Simulation summary

Ta(110) on N-ended Ta2N(11−21) (ε-Fe2N structure) by r²SCAN+rVV10 => work of interfacial separation per unit area 4.23 J/m2, work of adhesion (limited to the metal's work of cohesion) 4.23 J/m2, Young–Dupré contact angle 61.3 degrees, interfacial distance 1.29 Å
cubic GaSb(110) on monoclinic SrNb2O6(010) by r²SCAN+rVV10 => interface separation energy 0.336 J/m2, minimum distance across the interface d_min 1.92 Å, interface dipole 0.641 eV
Pn-3m Cu2O(110) on Fm-3m MgO(100) by r²SCAN+rVV10 => interface separation energy 0.930 J/m2, minimum distance across the interface d_min 2.03 Å, interface dipole 0.733 eV
orthorhombic KCuO2(110) on cubic GaAs(110) by r²SCAN+rVV10 => interface separation energy 0.446 J/m2, minimum distance across the interface d_min 1.95 Å, interface dipole -1.73 eV